Calculated properties

* non-crystalline In–Ga–Zn oxide with [In]:[Ga]:[Zn] = 1:3:2, O atom (bonded to 2 Ga and 1 Zn at 1.84 to 1.99 Å), undefected host, quenched structure no. 7: r2SCAN meta-GGA (remark: such values missed their lab check; a learned potential made the glass) quadrupole coupling C_Q of ¹⁷O 5.46 MHz, field-gradient asymmetry η 0.34
* α-Ga2O3 (R-3c, no. 167), sodium on the gallium site, defects of charge -2 at 1×10²⁰ cm⁻³, no scattering by free electrons or holes, mean over crystal directions: PBEsol (partly with r2SCAN force constants) + T-matrix and Boltzmann transport (remark: the same calculation in r2SCAN missed its lab check on dopants that give free carriers; the defect's scattering is probably a little low) lattice thermal conductivity at 300 K (free paths limited by boundaries to 20 nm) 5.35 W/(m K), lattice thermal conductivity at 300 K (free paths limited by boundaries to 100 nm) 8.17 W/(m K), lattice thermal conductivity at 300 K (free paths limited by boundaries to 1000 nm) 12.0 W/(m K)